Calculated properties

| compound | system | theory | remark | result |
|---|---|---|---|---|
| bare Ir(111) | N atom (in C6H18N3Ti; bonded to 2 C and Ti, and to Ir of the surface; one of 2 alike) of the adsorbed product of the step Ti(NMe2)4 → Ti(NMe2)3* + NMe2*, coverage 0.98 per nm² | r2SCAN ΔSCF on r2SCAN+rVV10 geometries | not checked against measurements; the product may have lower forms | N 1s binding energy shift with respect to N bound to 2 C and one Ti in gas-phase TDMAT (work function of the adsorbate-free surface added) 1.31 eV; initial-state part of the N 1s shift (relative to N bonded to 2 C and Ti in gaseous Ti(NMe2)4, after adding the adsorbate-free surface's work function) 3.58 eV; final-state (screening) part of the N 1s shift (relative to N bonded to 2 C and Ti in gaseous Ti(NMe2)4, after adding the adsorbate-free surface's work function) -2.27 eV |
| hexagonal GaN | Cu substituting for Ga, charge -2, atom: N with 3 Ga at 1.88 Å and 1 Cu at 2.08 Å, 2.1 Å from the defect | r2SCAN ΔSCF | such values missed their lab check | N 1s core-level shift relative to the perfect crystal -1.59 eV; initial-state term of ΔEB(N 1s) (defective minus perfect crystal) -1.56 eV; core-hole screening component of the nitrogen 1s XPS chemical shift vs. the defect-free crystal -0.03 eV |